When a gain peak (mostly the O-H stretch of hydrogen-bonded OH bonded to Si; the higher in wavenumber of 2 such) in the infrared difference spectrum (after less before, reacting groups only, field normal to the surface, 20 cm-1 line width) of the step O-H* + SiMe2(NMe2)2 → O-SiMe(NMe2)2* + CH4 on amorphous SiO2 surface carrying 4.1 × 10¹⁴ OH/cm² (1.5 nm² cell) is calculated with r2SCAN+rVV10 (remark: not checked against measurements; one small patch, and a learned potential made the glass; the product may have lower forms), the increase in infrared intensity per cell (equivalent single line of the same height) is 17 km/mol.
We ran r2SCAN+rVV10 on a gain peak (mostly the symmetric Si-H stretch of SiH3 bonded to Ge) in the infrared difference spectrum (after less before, reacting groups only, field normal to the surface, 20 cm-1 line width) of the step SiH4(g) → SiH3* + H* (at neighbouring atoms of two dimers in one row (bare Si and bare Ge)) on adsorbate-free Si(001)-(2x1) (2.4 nm² cell) (remark: not checked against measurements; this method's intensities are noisy on Si and Ge, and weak ones by twofold or more; the product may have lower forms) and found that its increase in infrared intensity per cell (equivalent single line of the same height) is 22 km/mol.
When a gain peak (mostly the antisymmetric N-H stretch of hydrogen-bonded NH2 bonded to Si) in the infrared difference spectrum (after less before, reacting groups only, field normal to the surface, 20 cm-1 line width) of the step N-MoF5* + NH3 → N-MoF4(NH2)* + HF (earlier: MoF6 binds at N-H and loses F as HF; one surface proton had also moved) on β-Si3N4(0001) with 6.0 NH2 and 6.0 NH per nm² (1.5 nm² cell) is calculated with r2SCAN+rVV10 (remark: not checked against measurements; the product may have lower forms), the increase in infrared intensity per cell (equivalent single line of the same height) is 21 km/mol.
When a gain peak (mostly the antisymmetric deformation of CH3 bonded to C) in the infrared difference spectrum (after less before, reacting groups only, field normal to the surface, 20 cm-1 line width) of the step EtSH → SEt* + H* (EtSH dissociates at a bond to H) on bare Ru(0001) surface (1.0 nm² cell) is calculated with r2SCAN+rVV10 (remark: not checked against measurements; the product may have lower forms), the increase in infrared intensity per cell (equivalent single line of the same height) is 3.6 km/mol.
We ran r2SCAN+rVV10 on a gain peak (mostly the As-H stretch of AsH2 bonded to Ge) in the infrared difference spectrum (after less before, reacting groups only, field normal to the surface, 20 cm-1 line width) of the step AsH3(g) → AsH2* + H* (at two bonded surface atoms (bare Ge and bare Ge)) on Ge(110) surface with all other sites capped by H (1.4 nm² cell) (remark: not checked against measurements; this method's intensities are noisy on Si and Ge, and weak ones by twofold or more; the product may have lower forms) and found that its increase in infrared intensity per cell (equivalent single line of the same height) is 2.2 km/mol.